Calculated properties

When Sc3Zn4Ge4 in C2/m, #12 is calculated with r2SCAN, the absorption cross section per particle volume (C_abs/V) for a small sphere immersed in water, 400 to 700 nm is 11 μm²/μm³ and the absorption cross section per particle volume (C_abs/V) for a small sphere immersed in water, 700 to 1350 nm is 4.6 μm²/μm³.
When LaYSn in I4/mmm is calculated with r2SCAN, the absorption cross section per particle volume (C_abs/V) for a small sphere immersed in water, 400 to 700 nm is 18 μm²/μm³ and the absorption cross section per particle volume (C_abs/V) for a small sphere immersed in water, 700 to 1350 nm is 5.0 μm²/μm³.
We ran r2SCAN on TiCrGaC in P-6m2, #187 and found that its absorption cross section per particle volume (C_abs/V) for a small sphere immersed in water, 400 to 700 nm is 13 μm²/μm³ and its absorption cross section per particle volume (C_abs/V) for a small sphere immersed in water, 700 to 1350 nm is 4.5 μm²/μm³.
When Ba2MnS4 in I4/mmm is calculated with r²SCAN+rVV10, the absorption cross section per particle volume (C_abs/V) for a small sphere immersed in water, 400 to 700 nm is 18 μm²/μm³ and the absorption cross section per particle volume (C_abs/V) for a small sphere immersed in water, 700 to 1350 nm is 9.5 μm²/μm³.
We ran r2SCAN on TaRh5Ga4 in P4/mmm, #123 and found that its absorption cross section per particle volume (C_abs/V) for a small sphere immersed in water, 400 to 700 nm is 15 μm²/μm³ and its absorption cross section per particle volume (C_abs/V) for a small sphere immersed in water, 700 to 1350 nm is 5.2 μm²/μm³.
When HfNiCuAl in F-43m, #216 is calculated with r2SCAN, the absorption cross section per particle volume (C_abs/V) for a small sphere immersed in water, 400 to 700 nm is 15 μm²/μm³ and the absorption cross section per particle volume (C_abs/V) for a small sphere immersed in water, 700 to 1350 nm is 5.5 μm²/μm³.
We ran r2SCAN on Cu4GaGe in Cmcm, #63 and found that its absorption cross section per particle volume (C_abs/V) for a small sphere immersed in water, 400 to 700 nm is 19 μm²/μm³ and its absorption cross section per particle volume (C_abs/V) for a small sphere immersed in water, 700 to 1350 nm is 2.5 μm²/μm³.
We ran r2SCAN on BaPd6Sb4 in P-6m2 and found that its absorption cross section per particle volume (C_abs/V) for a small sphere immersed in water, 400 to 700 nm is 24 μm²/μm³ and its absorption cross section per particle volume (C_abs/V) for a small sphere immersed in water, 700 to 1350 nm is 6.0 μm²/μm³.